Simulation summary

dissociation of adsorbed AlH2I into adsorbed AlHI and H on Mo(110) by optB88-vdW//rev-vdW-DF2 (remark: this method puts whole depositions too far uphill; a bond is so stretched that an adsorbate may be little more than its pieces; an adsorbate has partly split) -> energy change of the surface reaction, each species adsorbed on its own -0.01 eV